Within r²SCAN, Ta transport along the Σ11 (113)/[1-10] symmetric tilt grain boundary in face-centred cubic Ir (remark: this method missed its lab check) is found to have a ΔE_sub of Ta relative to the most stable Ta state there of 0.00 eV and a ΔE(Ta_Ir–V_Ir) vs. the lowest-energy Ta configuration there of 1.30 eV.